Calculated properties

We ran DFT (r2SCAN) on trigonal nickel indium antimonide (Ni<sub>2</sub>In<sub>2</sub>Sb) (space group #164) (on the lattice of Au2In2Sb) (remark: without LO-TO splitting) and found that its highest zone-center phonon is 195 cm⁻¹.
When Cu5Al (space group Cmmm) is calculated with DFT (r2SCAN) (remark: without LO-TO splitting), the highest zone-center phonon is 303 cm⁻¹.